Simulation summary

Task: estimate the AM05 result for Th3P4-type Np3As4 (space group No. 220).
Answer: density of states within about 0.4 eV of the Fermi energy 2.553 states/eV per atom, spin polarization P close to the Fermi level 88.13 % and maximum local spin moment 3.098 μ_B
Measurements on it find an ordered moment of 1.7 μB (for Np, 0 K, Mössbauer spectroscopy).

Task: estimate the DFT-PBEsol result for Ta3NbFe4Co4Ga4 (space group No. 215).
Answer: density of states within about 0.4 eV of the Fermi energy 0.617 states/eV per atom, spin polarization P close to the Fermi level 50.12 %, maximum local spin moment 0.572 μ_B, magnetocrystalline anisotropy per atom (positive favours an easy axis over an easy plane) 0.000 meV/atom, uniaxial magnetocrystalline anisotropy constant K_u (positive for easy axis) 0.000 MJ/m³ and orbital moment m_orb of the most strongly magnetic element 0.000 μ_B

Task: estimate the WC result for FePt3Cu2 (space group No. 65).
Answer: density of states within about 0.4 eV of the Fermi energy 0.710 states/eV per atom, spin polarization P close to the Fermi level -26.39 % and maximum local spin moment 2.997 μ_B

Task: estimate the optB88-vdW result for Cu on the Ru site (CuRu) in CaNiRuGe2 (space group No. 119) (substituted fraction x = 1/5).
Answer: density of states within about 0.4 eV of the Fermi energy 0.491 states/eV per atom

Q: What does DFT-PBEsol give for C15 ThOs2?
A: The density of states within about 0.4 eV of the Fermi energy is 0.948 states/eV per atom.

Q: What does DFT (LDA) give for TiAl3 (space group No. 139)?
A: The density of states within about 0.4 eV of the Fermi energy is 0.382 states/eV per atom.

Task: estimate the DFT (LDA) result for a neutral vacancy on the Pt sublattice (VPt) (site 1 of 3) in Mg4YPt5 (space group No. 123) (simulation box of 40 atoms).
Answer: density of states within about 0.4 eV of the Fermi energy 0.329 states/eV per atom

Task: estimate the DFT (r2SCAN) result for Au on the Pd site (AuPd) (8-fold site) in Sr3LaPd4 (space group No. 123) (substituted fraction x = 1/16).
Answer: density of states within about 0.4 eV of the Fermi energy 0.380 states/eV per atom

Task: estimate the optPBE-vdW result for Sc on the Nb site (ScNb) in NbW5Mo2 (space group No. 139) (substituted fraction x = 1/4).
Answer: density of states within about 0.4 eV of the Fermi energy 0.461 states/eV per atom

Q: What does hybrid DFT (HSE06) give for Hf2Ta4NbC7 (space group I4mm)?
A: The density of states within about 0.4 eV of the Fermi energy is 0.237 states/eV per atom.

Task: estimate the DFT-PBEsol result for a neutral N-on-P antisite in Ga4AlN4P (space group Imm2) (50-atom cell).
Answer: density of states within about 0.4 eV of the Fermi energy 0.058 states/eV per atom

Q: What does DFT (r2SCAN) give for Li on the Zn site (LiZn) in YCuZn (space group No. 157) (substituted fraction x = 1/9)?
A: The density of states within about 0.4 eV of the Fermi energy is 0.671 states/eV per atom.

Q: What does DFT (LDA) give for a neutral Si-on-Sn antisite (SiSn) in SnSi5 (space group No. 36) (simulation box of 36 atoms)?
A: The density of states within about 0.4 eV of the Fermi energy is 0.062 states/eV per atom.

Q: What does DFT (r2SCAN) give for Zr on the Hf site (ZrHf) (14-fold site) in Hf4O (space group No. 15) (substituted fraction x = 1/24)?
A: The density of states within about 0.4 eV of the Fermi energy is 0.533 states/eV per atom.

Q: What does DFT-PBEsol give for ordered Hf1.5Zr0.5N (space group No. 164)?
A: The density of states within about 0.4 eV of the Fermi energy is 0.676 states/eV per atom.

Task: estimate the DFT (r2SCAN) result for Re on the Mn site (ReMn) in NbMnRu2 (space group No. 123) (substituted fraction x = 1/8).
Answer: density of states within about 0.4 eV of the Fermi energy 0.543 states/eV per atom, spin polarization P close to the Fermi level 28.25 %, M_tot per cell 28.94 μ_B and maximum local spin moment 3.698 μ_B

Q: What does DFT-PBEsol give for neutral C in an interstitial position (C_i) in CrRh2Co (space group No. 139) (simulation box of 32 atoms) (remark: doubtful)?
A: The density of states within about 0.4 eV of the Fermi energy is 1.179 states/eV per atom, the spin polarization P close to the Fermi level is -22.00 %, the M_tot per cell is 6.28 μ_B and the maximum local spin moment is 1.358 μ_B.

Task: estimate the hybrid DFT (HSE06) result for a neutral Ba-on-Ca antisite (BaCa) in ordered Ba0.5Sr0.25Ca0.25 (space group No. 99) (simulation box of 32 atoms).
Answer: density of states within about 0.4 eV of the Fermi energy 1.123 states/eV per atom

Q: What does hybrid DFT (HSE06) give for In on the Al site (InAl) (11-fold site) in Fe5Al8 (space group No. 217) (substituted fraction x = 1/16)?
A: The density of states within about 0.4 eV of the Fermi energy is 0.292 states/eV per atom, the spin polarization P close to the Fermi level is -4.02 %, the M_tot per cell is 23.92 μ_B and the maximum local spin moment is 2.966 μ_B.

Q: What does DFT-PBEsol give for a neutral vacancy on the Zn sublattice (VZn) (8-fold site) in Rh2PdZn3 (space group No. 123) (simulation box of 24 atoms)?
A: The density of states within about 0.4 eV of the Fermi energy is 0.692 states/eV per atom.

Q: What does hybrid DFT (HSE06) give for Nb6CP2 (space group No. 12)?
A: The density of states within about 0.4 eV of the Fermi energy is 0.353 states/eV per atom.

Q: What does hybrid DFT (HSE06) give for SnSi6C2Ge5 (space group No. 1)?
A: The density of states within about 0.4 eV of the Fermi energy is 0.070 states/eV per atom.

Task: estimate the DFT (r2SCAN) result for α-Cu3V2O8 (space group No. 2).
Answer: density of states within about 0.4 eV of the Fermi energy 0.034 states/eV per atom, spin polarization P close to the Fermi level -24.33 % and maximum local spin moment 0.687 μ_B

Task: estimate the DFT (LDA) result for La3Ga3Al8 (space group No. 71).
Answer: density of states within about 0.4 eV of the Fermi energy 0.329 states/eV per atom

Q: What does AM05 give for W2Mo4AlGa (space group Pmmm)?
A: The density of states within about 0.4 eV of the Fermi energy is 0.422 states/eV per atom.

Task: estimate the optB88-vdW result for Si on the Al site (SiAl) in Ta2NiAl3 (space group No. 166) (substituted fraction x = 1/12).
Answer: density of states within about 0.4 eV of the Fermi energy 0.493 states/eV per atom

Q: What does hybrid DFT (HSE06) give for La5Sn3Br (space group No. 193)?
A: The density of states within about 0.4 eV of the Fermi energy is 0.659 states/eV per atom.

Q: What does hybrid DFT (HSE06) give for Ta on the Zr site (TaZr) (site 1 of 2) in Zr4ZnGaC2 (space group No. 187) (substituted fraction x = 1/16)?
A: The density of states within about 0.4 eV of the Fermi energy is 0.398 states/eV per atom.

Task: estimate the DFT-PBEsol result for Fe on the Rh site (FeRh) in ScRhPtSn (space group No. 119) (substituted fraction x = 1/8).
Answer: density of states within about 0.4 eV of the Fermi energy 0.454 states/eV per atom

Q: What does HISS give for V3Cr (space group P4/mmm)?
A: The density of states within about 0.4 eV of the Fermi energy is 0.850 states/eV per atom.

Task: estimate the DFT (r2SCAN) result for Ti3HfCN3 (space group No. 221).
Answer: density of states within about 0.4 eV of the Fermi energy 0.373 states/eV per atom

Q: What does hybrid DFT (HSE06) give for Hf6MnAs2 (space group No. 189)?
A: The density of states within about 0.4 eV of the Fermi energy is 0.413 states/eV per atom, the spin polarization P close to the Fermi level is -6.24 % and the maximum local spin moment is 2.940 μ_B.